First-principles data

L21 InAg2Y(110) slab, 4.9 Å film by HSE06 -> density of states N(E) averaged over approximately EF ± 0.2 eV 0.378 states/eV per atom
Bi2SbTe(10-10) slab [R-3m], 5.3 Å film by r²SCAN (remark: doubtful) -> density of states N(E) averaged over approximately EF ± 0.2 eV 0.254 states/eV per atom
NiPt4Co [P4/mmm] by AM05 -> density of states N(E) averaged over approximately EF ± 0.2 eV 1.311 states/eV per atom, spin polarization around the Fermi energy -43.01 %, highest spin magnetic moment among all atomic sites 1.935 μB
GaNi3Te2 [P63/mmc], freestanding sheet, 1 layer by r²SCAN+rVV10 -> density of states N(E) averaged over approximately EF ± 0.2 eV 0.573 states/eV per atom
karelianite (vanadium sesquioxide) by TM -> density of states N(E) averaged over approximately EF ± 0.2 eV 0.594 states/eV per atom, spin polarization around the Fermi energy 92.77 %, highest spin magnetic moment among all atomic sites 1.858 μB; vs observed: ordered moment 1.2 μB (for V)
Zn4Sc3Si2(10-10) slab [P-62m], 16.7 Å film by HISS -> density of states N(E) averaged over approximately EF ± 0.2 eV 0.253 states/eV per atom
PtCaBa [P4/nmm] by HSE03 (remark: doubtful) -> density of states N(E) averaged over approximately EF ± 0.2 eV 0.468 states/eV per atom
Fe5Ga [Cmmm] by PBEsol -> density of states N(E) averaged over approximately EF ± 0.2 eV 0.877 states/eV per atom, spin polarization around the Fermi energy -11.35 %, G_VRH 76.72 GPa, E_Hill 201.9 GPa, highest spin magnetic moment among all atomic sites 2.328 μB, νH 0.316
Ir2Cr [Cmcm] by r²SCAN+rVV10 -> density of states N(E) averaged over approximately EF ± 0.2 eV 0.677 states/eV per atom
Hf2Zr3Se4Te6 [Cm], sheet, 1 layer by rev-vdW-DF2 -> density of states N(E) averaged over approximately EF ± 0.2 eV 0.199 states/eV per atom
ordered Hf0.5Zr0.5TiAs(100) slab [I4mm], 3.7 Å film by PBEsol -> density of states N(E) averaged over approximately EF ± 0.2 eV 1.365 states/eV per atom
ZrScP2(110) slab [P4/mmm], 7.9 Å film by HSE06 -> density of states N(E) averaged over approximately EF ± 0.2 eV 0.212 states/eV per atom